Within BEEF-vdW (VASP), chemisorbed O on 1 ML Rh/Pt(111) after dosing 300 L of O₂ at 600 K is found to have an E_ads of the last O atoms of -1.44 eV and an average E_ads of O of -1.82 eV.

O-covered Ru(0001) prepared by dosing 2 L of O₂ at 200 K was studied in the mean of r2SCAN and BEEF-vdW, where its E_ads of the last O atoms equals -2.26 eV and its average E_ads of O equals -2.53 eV.

oxygen on Pt(111), after 30 L of O2 at 400 K was studied in the mean of r2SCAN and BEEF-vdW (remark: a saddle wasn't confirmed), where its E_ads of the last O atoms equals -1.08 eV and its average E_ads of O equals -1.08 eV.

O-covered Co(0001) prepared by dosing 30 L of O₂ at 200 K was studied in the mean of r2SCAN and BEEF-vdW (remark: a bulk oxide is more stable), where its E_ads of the last O atoms equals -1.45 eV and its average E_ads of O equals -2.40 eV.